an O vacancy near the interface of amorphous Al2O3 on amorphous SiO2 (2.1 Å into the amorphous Al2O3 from interface 2, at a site bonded to 3 Al) was studied in r²SCAN (remark: one site in one model; shallow levels aren't counted; includes a wider rearrangement of the stack; a lower structure may be missing), where its stable charge with the Fermi level at the VBM of amorphous Al2O3 equals 2 e and its stable charge with the Fermi level at the CBM of amorphous Al2O3 equals -2 e.